LDA gives TlSe3Cl in R3m a theoretical smallest direct gap of 0.974 eV.
WC predicts that HgCu2Bi in Pmmn, orthorhombic has a volume of 19.4 Å³ per atom.
r²SCAN predicts that GaAl2N3 in Imm2, orthorhombic has a lattice constant a of 3.121 Å, a lattice constant b of 9.361 Å, a lattice constant c of 4.409 Å, a density of 4.272 g/cm³, a mean distance to the nearest neighbour of 1.897 Å and a shortest distance from N to its first shell of neighbours of 1.886 Å.
HSE06+D3(BJ) predicts that V2Te in P4/nmm, tetragonal (at the lattice parameters of Ta2Te) (remark: doubtful: a control may not isolate what it is meant to, or may not be quite as described) has a lowest optical phonon at the zone centre (negative if imaginary) of 12.95 cm⁻¹.
r²SCAN predicts that PdAgNiSn2 in P3m1, trigonal (remark: without LO-TO splitting) has a highest zone-center phonon of 203 cm⁻¹.
HSE gives Ba4Zr3O10 in I4/mmm a theoretical band gap of 4.71 eV.
PET-OMat-S (machine-learned potential) predicts that In2Ga3AsP4 in Imm2 has an elastic Debye temperature of 333.1 K.
GGA-PBEsol gives La3YO4F4 in I4mm (remark: doubtful) an electron effective mass of 2.67 electron masses.
GGA-PBEsol gives Ba2Cd2As2O in I4/mmm, tetragonal a density of states within about 0.2 eV of the Fermi level of 0.147 states/eV per atom, a shear modulus (Hill average) of 23.35 GPa, a Young's modulus (Hill average) of 60.08 GPa, an elastic constant C11 of 90.39 GPa, an elastic constant C12 of 50.15 GPa and an elastic constant C13 of 18.86 GPa.
HSE predicts that Sr2ThLi2Se5 in C2/m, monoclinic has a theoretical smallest direct gap of 2.374 eV and a hole mass (harmonic mean over directions) of 0.534 m_e.
LDA (VWN) gives AuZn in P4/nmm (on the lattice of AuAl) a density of states within about 0.4 eV of the Fermi level of 0.336 states/eV per atom.
r2SCANh predicts that LuScV2O8 in I-4 (remark: doubtful: it includes the strain energy of another functional's geometry) has an energy of mixing from LuVO4 and ScVO4 in the I41/a structure of 6.512 meV/atom.
HSE06+D3(BJ) predicts that W2S3Te in P3m1, trigonal has a theoretical smallest direct gap of 1.373 eV.
SevenNet-0 (machine-learned potential) predicts that MoNb6In in Pm-3, cubic has a formation energy of -0.04 eV per atom.
GGA-PBEsol predicts that Cs2CaCd2S4 in C2/m, monoclinic has a lowest optical phonon at the zone centre (negative if imaginary) of 41.45 cm⁻¹, a mean electronic relative permittivity of 4.828 and a long-wavelength refractive index (mean over directions) of 2.197.
r2SCAN+D4 predicts that SiO2 in P21/c (+1.5% biaxial strain in the (100) plane) has a mean electronic relative permittivity of 2.143 and a long-wavelength refractive index (mean over directions) of 1.464. As measured, unstrained SiO2 (amorphous) has an electronic permittivity of 2.25 and a refractive index of 1.46 (glass).